Simulation summary

| formula | space group | functional | result |
|---|---|---|---|
| Mg2Hf3ZrIn2 | Fmmm | r2SCAN meta-GGA | mean distance from Hf to its 12 nearest neighbours 3.116 Å |
| HfTa₅Ir₁₀ | #10 | r2SCAN meta-GGA | mean distance from Hf to its 12 nearest neighbours 2.862 Å; mean distance from Ta to its 12 nearest neighbours 2.818 Å |
| Ti₁₂Hf₃In | #44 | r2SCAN meta-GGA | mean distance from Hf to its 12 nearest neighbours 2.984 Å |
| Hf₃Ti₅Zn₂ | #38 | r2SCAN meta-GGA | mean distance from Hf to its 12 nearest neighbours 2.965 Å |
| HfSc₂Pt₂Ag₃ | #38 | r2SCAN meta-GGA | mean distance from Hf to its 12 nearest neighbours 2.999 Å |